compound & case & method & remark & C_Q(¹⁷O) [MHz] \\
\hline
amorphous InGaZnO$_{4}$ generated with a cooling rate of 3 K/ps & O atom (bonded to 1 Ga and 2 Zn; 2.43 Å from the defect) at interstitial H (charge +1; as a hydroxyl; nearest metals Zn at 2.4 Å, In at 2.7 Å, Zn at 2.9 Å, Ga at 3.0 Å and Zn at 3.0 Å) & HSE06 on r²SCAN geometries & such values missed their lab check; a learned potential made the glass; includes a lasting rearrangement of the glass & -5.13 \\